| Crystal | Symmetry | Functional | Remark | Average volume per atom [A^3/atom] |
|---|---|---|---|---|
| Cu2GeSeTe2 | Cm, No. 8 | r2SCAN | - | 25.0 |
| Y5Bi4Se (yttrium bismuth selenide) | I4/m, No. 87 | PET-OMAD-S (machine-learned potential) | - | 28.9 |
| LaYSbO2 | I4mm, No. 107 | MACE-MPA-0 (machine-learned potential) | - | 21.3 |
| W-Ir-Ni compound W3Ir2Ni | Amm2, No. 38 | MACE-MPA-0 (machine-learned potential) | - | 14.5 |
| Bi4Y3InO12 (bismuth yttrium indium oxide) | P1, No. 1 | MACE-MPA-0 (machine-learned potential) | - | 15.6 |
| LaMnAl3 | Pm-3m | PBEsol | - | 19.2 |
| Ti2PdSi2 (titanium palladium silicide) | P4/mbm, No. 127 | r2SCAN | - | 14.7 |
| CaMn2Sb2 (calcium manganese antimonide) | P-3m1, No. 164 | SevenNet-l3i5 (machine-learned potential) | not the ground state | 26.1 |
| In4S2Se3Te | Pm | HSE06+D3 | - | 27.0 |
| Ca3Hf2TiIr3Ga3 | Imm2, No. 44 | PET-OMat-S+D3(BJ) (machine-learned potential) | - | 17.0 |
| CaCdZnNAs | P21/m, No. 11 | PET-MAD-S 1.6 (machine-learned potential) | - | 18.0 |
| HgZn2SSe2 | Cm, No. 8 | PBEsol | - | 23.1 |
| Mg-La-Pt compound MgLaPt | P4/nmm, No. 129 | PBEsol | - | 22.9 |
| Ca4GeTe2S3 | C2, No. 5 | HSE06 | - | 26.7 |
| La-Y-Sc-In compound LaY2ScIn4 | R-3m, No. 166 | PET-OMAD-S (machine-learned potential) | - | 25.6 |
| In3AlSb3As | Amm2 | PET-OMAD-S+D3(BJ) (machine-learned potential) | - | 30.4 |